First-principles data

Crystal & Symmetry & System & Functional & Mean atomic volume [Å³ per atom] \\
\hline
cubic Ag$_{3}$Cl$_{4}$Li & P-43m & - & DFT (PBE) & 26 \\
K6TaNbSe8 & R3 & - & DFT (PBEsol) & 32 \\
CdHg5Se6 & P1 & - & SevenNet-0 (machine-learned potential) & 29 \\
monoclinic Si$_{2}$TaTi & Pm & 7.5 GPa & DFT (PBE) & 15 \\